First-principles data

Formula, Space group, Case, Method, Remark, Result
clean (110) surface of molybdenum, -, "band of the scissor of CH2 bonded to C and two Mo (one mode per cell) at the reacting site after the step Et* → CH2=CH2* + H* (earlier: Et is adsorbed alone), slab model with a cell area of 1.1 nm²", r2SCAN+rVV10, such values missed their lab check in r2SCAN+rVV10; the product may have lower forms, harmonic normal-mode frequency 1395 cm^-1
"ZnO(0001) (wurtzite, hydroxylated, 5.6 bridging OH/nm²)", -, "surface Zn atom (bonded to 5 O; 1.2 Å below the adsorbate-free surface's top heavy atom; one of 2 alike) beside intact adsorbed iPrOH, surface coverage 0.92 nm⁻²", HSE06 ΔSCF on r2SCAN+rVV10 geometries, "the slab has an unscreened polarization field; the slab's own field lowers the top's lines by roughly 0.2 eV against the substrate's; at best metastable, as a reacted form is lower; a bond of the surface opens", Zn 2p3/2 core-level shift with respect to the substrate line 0.05 eV
molybdenum mononitride, Pnma, "Ge diffusing by the vacancy mechanism, substituting for Mo, with an Mo vacancy partner, cell setting b < c < a", r²SCAN, a structure wasn't relaxed in its final electronic state, Bader charge on Ge at the saddle point 1.43 e; transition-state germanium magnetic moment 0 μ_B; transition-state relaxation volume 1.0 Å³; shortest Ge-N interatomic distance at the saddle point 1.88 Å; shortest Ge-Mo interatomic distance at the saddle point 2.36 Å
rutile GeO2, P42/mnm, "Y on Ge's site, charge 0, spin 1/2, about Cs symmetry, nucleus: Y with 8 O at 2.05 to 3.02 Å, part of the defect, 2.3 Å from the atom with the most spin", HSE06, the isotropic part lacks core polarization, smallest-magnitude principal component of A(⁸⁹Y) 4.03 MHz; intermediate-magnitude principal component of A(⁸⁹Y) 4.22 MHz; largest-magnitude principal value of the ⁸⁹Y hyperfine tensor 4.86 MHz
A-lanthana, -, "Ni atom occupying a La lattice site (Ni_La), charge -2, spin 1/2, about C1 symmetry, nucleus: O with 1 Ni at 1.94 Å and 3 La at 2.37 to 2.43 Å, 1.94 Å from the atom with the most spin, mean of 2 alike", HSE06, -, isotropic hyperfine parameter a for ¹⁷O -3.85 MHz; ¹⁷O anisotropic hfi parameter (A∥ − a)/2 -2.64 MHz; quadrupolar coupling constant χ of oxygen-17 -2.55 MHz; asymmetry of the EFG tensor 0.36; net unpaired spin inside the atomic Voronoi polyhedron 0.004 electrons
Ru(tmm)(CO)3 adsorbed on Ru(10-15) precovered with 8.9 NH per nm², -, "1.69 nm² cell, tmm: trimethylenemethane", optB88-vdW//rev-vdW-DF2, the same calculation in rev-vdW-DF2 missed its lab check on clean surfaces, adsorption energy E_ads (negative = bound) -1.84 eV
gas-phase protolysis YCp3 + N2H4 → Y(NH2NH)Cp2 + CpH, -, -, r2SCAN-D4//ωB97X-D3(BJ), the same calculation in ωB97M-V missed its lab check on transition metals' reaction enthalpies, ΔH_rxn at 298 K 39.3 kJ mol⁻¹
titanium diboride, P6/mmm, "Cr impurity, Δμi ≤ 0 and vacancy E_f ≥ 0 as the only bounds on the rich limits, no limits from other compounds", RPBE on r2SCAN geometries, not checked against measurements; may not be converged with the cell's size; this route is in doubt, "activation energy for interstitial diffusion at equilibrium under Ti-rich conditions, referenced to the most stable site 7.26 eV; activation energy for interstitial diffusion at equilibrium under B-rich conditions, referenced to the most stable site 10.37 eV"